amorphous InGaZnO4 (cooled at 3 K/ps), Ga atom (bonded to 4 O at 1.84 to 1.94 Å), defect-free, quenched sample 4; r²SCAN with semicore states (remark: such values missed their lab check; a learned potential made the glass); ⁷¹Ga QCC (C_Q) 18.6 MHz